{"formula": "ordered NbS0.5Se0.5Te", "sg": "P3m1", "case": "Se_{Te}⁰ (site 1 of 2), 24-atom cell, from the pure elements", "xc": "r2SCAN+rVV10", "remark": "doubtful: it includes the strain energy of another functional's geometry", "energy of formation [eV]": -0.87}